Simulation summary

formula & system & method & remark & result \\
\hline
the aqueous cleavage of the Si-Si bond of SiH3-SiH3 (a cluster model of silicon) by water (helped by ethylenediamine) & 3 further explicit waters, etchant at 1 mol/L, associative path & ωB97M-V/SMD//B3LYP-D4 & this method missed its lab check & Gibbs free energy of the fourth transition state (2 H transfers) relative to the separated reactants at 25 °C 68.8 kJ/mol; ΔG of the product complex vs. separated reactants (25 °C) -58.6 kJ/mol \\
the aqueous cleavage of the Si-N bond of Si(OH)2F-NHSiH3 (a cluster model of silicon nitride) by OH⁻ & 3 further explicit waters, etchant at 1 mol/L, associative path & DLPNO-CCSD(T)/CBS//B3LYP-D4 plus ωB97M-V/SMD solvation & this method missed its lab check & relative Gibbs energy of TS4 (Si-N bond breaking, 25 °C, separated reactants set to zero) 3.8 kJ/mol; ΔG of the product complex vs. separated reactants (25 °C) -48.4 kJ/mol \\
SiON wet-etch step in which F⁻ cleaves the Si-N bond of the model cluster Si(OSiH3)2(NH2)-NHSiH3 in water & 3 further explicit waters, etchant at 1 mol/L, associative path & LC-ωPBE-D3(BJ)/SMD//B3LYP-D4 & this method missed its lab check; in ωB97M-V/SMD it lies below a neighboring minimum, so is no barrier from that side & ΔG_TS4 relative to the sum of the isolated reactants (H transfer, T = 25 °C) 51.1 kJ/mol; G_rel (TS5, H transfer, 25 °C, zero at separated reactants) 59.0 kJ/mol \\
reaction in which HO2⁻ in water oxidizes the silicon–silicon bond of the Si model cluster Si(SiH3)F2-SiH3 & 3 further explicit waters, etchant at 1 mol/L, multistep oxidation & LC-ωPBE-D3(BJ)/SMD//B3LYP-D4 & this method missed its lab check & Gibbs energy of the fourth transition state relative to the separated reactants (Si-O forms, Si-Si breaks, O-O breaks and H transfer, 25 °C) 3.6 kJ/mol; ΔG of the product complex vs. separated reactants (25 °C) -581.8 kJ/mol \\